First-principles data

Compound	Space group	System	Theory	Remark	Theoretical electronic band gap [eV]	experiment
CuKS	Cmcm, No. 63	-	N12	-	0.80	-
Mo<sub>2</sub>PtReS<sub>8</sub>	P-6m2, No. 187	-	HSE06+D3(BJ)	-	0.00	-
As<sub>2</sub>CdMgNa<sub>2</sub>	P-4m2, No. 115	-	HSEsol	-	0.97	-
Br<sub>4</sub>ORbTa	C2, No. 5	-	HSE06+D3(BJ)	-	3.28	-
Cu<sub>3</sub>SbSe<sub>4</sub>	P-43m, No. 215	fixed Cu<sub>3</sub>AsSe<sub>4</sub> cell	HSE06	-	0.00	unstrained Cu3SbSe4 (I-42m): band gap 0.31 eV (300 K, reported gaps scatter widely, probably defects, absorption)
Co<sub>3</sub>Fe<sub>2</sub>Mn	P4/mmm, No. 123	under biaxial strain of -2.4% in the (110) plane	PBEsol	-	0.00	-
MgAgAl	Cmcm	-	HSE06	-	0.00	-
GaY<sub>2</sub>Zn	Amm2, No. 38	-	HSE12	-	0.00	-
CuSn<sub>2</sub>Ti<sub>6</sub>	P-62m, No. 189	-	r²SCAN	-	0.00	-
Ag<sub>3</sub>PY	P4mm, No. 99	-	r2SCAN+SOC	-	0.00	-
AsKLiRb	P2<sub>1</sub>/m, No. 11	-	PBEsol	-	0.73	-
BTa<sub>2</sub>	R3m, No. 160	-	PBEsol	-	0.00	BTa2 (C16 (Al2Cu type), I4/mcm): band gap 0 eV (a metal, no gap)
Cu<sub>2</sub>LaSn<sub>3</sub>	P6/mmm, No. 191	-	HSE06	-	0.00	-
Hg<sub>2</sub>MgTe<sub>5</sub>Zn<sub>2</sub>	R3m, No. 160	-	DD-r2SCANH+SOC	-	0.91	-
Sc2TeSeH2	P-6m2	-	HISS	-	1.71	-
AlPS<sub>2</sub>Se<sub>2</sub>	P1, No. 1	-	QSGW	-	3.60	-
L21 Co<sub>2</sub>GaTa	-	-3.6% biaxial strain in (001), no Poisson relaxation	HSE06	-	0.00	-
As<sub>2</sub>BaSr<sub>2</sub>	P-3m1, No. 164	-	mTASK	-	2.88	-
Li<sub>4</sub>N<sub>6</sub>PbSnSr<sub>3</sub>	Cm, No. 8	-	MS0	doubtful: the cell isn't fully relaxed	1.43	-
ordered AlAs<sub>0.8</sub>Sb<sub>0.2</sub>	I-4m2, No. 119	-	WC	-	1.09	-
MnPt<sub>2</sub>Ta	Fmmm, No. 69	-	rev-vdW-DF2	-	0.00	-
GaMgRu	Pmmm, No. 47	-	HISS	-	0.00	-
Ca<sub>2</sub>Pt<sub>3</sub>Rh	R-3m, No. 166	-	r2SCAN+rVV10	-	0.00	-
Fr2TlGaCl6	Fm-3m	on the lattice of Fr2TlInCl6	LDA (VWN)	-	2.56	-